Simulation summary

crystal; symmetry; functional; direct absorption onset at α = 1 μm⁻¹ [eV]; calculated onset–gap separation (E_onset − E_gap) [eV]; direct absorption onset at α = 10 μm⁻¹ [eV]; absorption coefficient at 589 nm from direct transitions [per μm]; maximum theoretical PV efficiency for a 0.5-micrometer-thick absorber (direct absorption only) [%]
orthorhombic C₂H₆AlF₄N₅; Fdd2, No. 43; r2SCAN+rVV10 shifted to the HSE06 gap; 5.79; 0.07; 5.79; 0.00; 0.0
trigonal AlFeTeO₆; P3̄1c, No. 163; r2SCAN+U shifted to the HSE06 gap; 3.59; 0.12; 3.73; 0.00; 1.0